orthorhombic Al12Hf8Ta5Ti3 (Cmm2) was studied in r2SCAN meta-GGA, where its net moment equals 0.0 μB/atom. cubic Ir7Lu4OsSc4 (P-43m) was studied in DFT (PBEsol), where its net moment equals 0.0 μB/atom.